First-principles data

compound  symmetry  functional  remark  enthalpy of mixing ΔH$_{mix}$ from the Pmmm end members WTiO$_{4}$ and WHfO$_{4}$ [meV atom⁻¹]
ordered WHf$_{0.5}$Ti$_{0.5}$O$_{4}$  Pmmm  SCAN  doubtful: it includes the strain energy of another functional's geometry  3.218